Calculated properties

* (001)-oriented polar orthorhombic Hf₀.₅Zr₀.₅O₂ (space group Pca2_1) between short-circuited titanium-terminated TiN(111) electrodes, 8 cation planes thick, ordered alloy, rock-salt TiN strained to fit the film, single domain, polarization counted from cubic fluorite, with Al in place of all the outermost cations and 1/2 O removed for each outermost cation at its top interface, at the bottom electrode: PBEsol with a finer k-mesh on r²SCAN+rVV10 geometries (remark: the same calculation in r2SCAN+rVV10 missed its lab check; an interface reacted; includes any change in the interface's bonding) change in the interfacial barrier EC − EF on ferroelectric switching (P away from minus toward the electrode) 0.44 eV